Calculated properties

We ran EAM (force field) on NiCu3Ag2 in P-3m1 (+2% uniaxial strain along [0001]) and found that its volume is 14.0 Å³ per atom.